| formula | space group | case | functional | remark | result |
|---|---|---|---|---|---|
| NaRbSeO3 | No. 164 | - | r²SCAN+rVV10 | - | formation energy -1.62 eV/atom |
| Rb2Ge2Si2O7 | No. 166 | - | r²SCAN+rVV10 | - | magnetic moment 0.00 μB/atom |
| Zr2In2PbS4 | No. 164 | - | r²SCAN+rVV10 | - | formation energy -1.16 eV/atom |
| NbKSe2 | No. 194 | - | DFT-r2SCAN | - | electronic permittivity by r2SCAN 11.01 |
| AuCo3N | No. 221 | - | DFT-r2SCAN | - | largest atomic moment 1.62 μB; magnetisation 1.06 T; size of the spin polarisation at Fermi level 54 %; lead of parallel spins over the best other order 65 meV per magnetic atom |
| AuLiAs2I8 | No. 1 | - | DFT-r2SCAN | - | volume 39.4 Å³/atom |
| Cs2SBr4 | No. 123 | gap: HSE06, wavelength: 589, thickness: 500 | r²SCAN with spin-orbit coupling, by independent particles and with the shift to HSE06's gap, where absorption reaches 1 per μm | 0.76 eV above the gap | photon energy at which absorption reaches 1 per μm with spin-orbit coupling 3.55 eV |
| InNb6Te | No. 200 | - | DFT-r2SCAN | - | density 8.97 g/cm³; energy above competing phases -11 meV/atom; cohesive energy 5.59 eV/atom; states at Fermi level 0.96 per eV per atom |